First-principles data

According to LAK on r²SCAN geometries, an O atom (neighbours Ga at 1.82 Å (which has 4 O), Zn at 1.95 Å (4 O), Ga at 1.96 Å (3 O); 3.04 Å from the defect) at an O vacancy (charge 0; the missing O was bonded to 1 In and 2 Ga; nearest metals Ga at 1.5 Å, In at 1.7 Å, Ga at 2.5 Å, Zn at 3.3 Å and In at 3.4 Å) in underdense amorphous InGaZnO₄ of density 5.53 g/cm³ (remark: such values missed their lab check; a learned potential made the glass) has an oxygen-17 quadrupolar coupling C_Q of 4.48 MHz and a η (EFG) of 0.48.